Simulation summary

formula & system & method & remark & result \\
\hline
AlN (wurtzite), Mg content 16.7% and Hf content 16.7% of cation sites & single-domain (0001) epitaxial film, +3% biaxial strain, alloy modeled by one Al₃₂Mg₈Hf₈N₄₈ SQS & PBEsol & not checked against measurements & stiffness matrix element C11 268 GPa; stiffness matrix element C12 120 GPa; stiffness matrix element C13 122 GPa; stiffness matrix element C33 129 GPa; stiffness matrix element C44 112 GPa \\
polar Pca2₁ phase of HfO₂ with 6.25 cat.% Al and 6.25 cat.% Ta & mechanically free, single Hf₂₈Al₂Ta₂O₆₄ SQS, monodomain, long axis as 1, polarization as 3, sign of P taken from the fluorite reference & r2SCAN & not checked against measurements & stiffness matrix element C11 306 GPa; stiffness matrix element C22 401 GPa; stiffness matrix element C33 403 GPa; stiffness matrix element C23 130 GPa; stiffness matrix element C13 82 GPa; stiffness matrix element C12 115 GPa \\
wurtzite-structure GaN with 18.8% cation-site occupancy by silicon and 6.25% charge-compensating metal-site vacancies & zero stress, one Ga₃₆Si₉N₄₈ special quasirandom structure (SQS), single-domain & PBEsol & not checked against measurements & stiffness matrix element C11 326 GPa; stiffness matrix element C12 117 GPa; stiffness matrix element C13 85 GPa; stiffness matrix element C33 352 GPa; stiffness matrix element C44 89 GPa \\
w-AlN:Yb with Yb at 8.33% of cation sites & zero stress, one Al₄₄Yb₄N₄₈ special quasirandom structure (SQS), single-domain & r2SCAN+rVV10 & not checked against measurements & stiffness matrix element C11 365 GPa; stiffness matrix element C12 142 GPa; stiffness matrix element C13 117 GPa; stiffness matrix element C33 329 GPa; stiffness matrix element C44 112 GPa \\